Computed values

AuLiCuPSe4 [#82]
functional: HSEsol
remark: doubtful: the cell and its end members may not have kept one structure
energy of mixing from AuCu2PSe4 and AuLi2PSe4 in the I-42m structure: 0.667 meV/atom